Compound; Case; Theory; Remark; Shortest Ru–C bond [Å]; Longest Ru–C bond length [Å]; Shortest bond length Ru-Ru (to the surface) [Å]; Longest bond length Ru-Ru (to the surface) [Å]; min. Ru-Al bond length (to surface) [Å]; d_max(Ru–Al) to the surface [Å]
bare RuAl(110); Ru atom (bonded to 4 C, and to 2 Ru and 2 Al of the surface) of intact adsorbed (benzene)(1,3-cyclohexadiene)ruthenium, coverage 1.00 per nm²; r2SCAN+rVV10; "partly dissociated, with a bond stretched by over 18%; at best metastable, as a reacted form is lower"; 2.15; 2.23; 2.35; 3.02; 2.55; 2.58